Within LDA+U, wurtzite ZnO (P63mc) (-1% uniaxial strain along [0001]) (remark: doubtful) is found to have a uniaxial stress, positive in tension of -1.296 GPa.
alpha-MgH2 (P42/mnm) (+1% uniaxial strain along [110], other dimensions held) was studied in DFT-PBEsol (remark: doubtful), where its uniaxial stress, positive in tension equals 1.004 GPa.